Simulation summary

Q: What does rev-vdW-DF2 give for the reaction Ru(C6H6)(chd)* → Ru(cyclo[CCHCHCHCHCH])(chd)* + H* on Ru(0001) (chd: 1,3-cyclohexadiene)?
A: The d(C–H) at the transition state for the bond being cleaved is 1.52 Å, the transition-state imaginary-mode wavenumber with immobile slab atoms, sign dropped is 812 cm-1, the net Bader charge of the adsorbate at the transition state is -0.14 e and the E_ZPE(TS) − E_ZPE(IS) is -0.13 eV.